Simulation summary

BiP6F3 (space group P-1) by r2SCAN+rVV10 → bulk elastic modulus 40 GPa
hexagonal V3Cr3BP2 (space group P-62m) by r²SCAN → bulk elastic modulus 226 GPa
hexagonal YCuPb (space group P6_3mc) by r²SCAN → bulk elastic modulus 77 GPa
Fe2HfO4 (space group I41/a) by r²SCAN → bulk elastic modulus 200 GPa
Tl3ZnCl5 (space group Fm-3m) by r2SCAN+rVV10 → bulk elastic modulus 18 GPa
cubic PtZnGa (space group F-43m) by r²SCAN → bulk elastic modulus 129 GPa
orthorhombic Y2Ni2Pb (space group Cmmm) by r²SCAN → bulk elastic modulus 82 GPa
tetragonal Na2RuP (space group P4/nmm) by r²SCAN → bulk elastic modulus 31 GPa